First-principles data

formula & symmetry & case & theory & remark & result \\
\hline
tetragonal Cl4 Cs2 I2 Pd1 & I4/mmm & free holes & r2SCAN with spin–orbit coupling & The undoped crystal's own electrons and holes change the coefficient by 10 μV/K or more up to 10¹⁸ per cm³ at 600 K and up to 10¹⁹ at 900 K, and the second set's often at heavier doping and lower temperature too. Those values, of which some even have their sign reversed, hang on the gap, and on giving electrons and holes the same relaxation time. r2SCAN usually makes a gap too narrow. HSE06 gives these bands a gap of 1.30 eV & Seebeck coefficient at 900 K (doping 1e+18 per cm³) -398 μV/K; Seebeck coefficient at 900 K (doping 1e+19 per cm³) 46 μV/K; Seebeck coefficient at 900 K (doping 1e+20 per cm³) 339 μV/K; Seebeck coefficient at 900 K (doping 1e+21 per cm³) 171 μV/K \\
monoclinic S2 Sn1 Sr1 & P21/c & - & r2SCAN+rVV10 & - & highest phonon frequency 298 cm-1; highest longitudinal phonon frequency at gamma 298 cm-1; mean phonon frequency 157 cm-1; Debye temperature of the mean phonon frequency 302 K; widest phonon gap 16 cm-1; zero point energy 29.3 meV/atom \\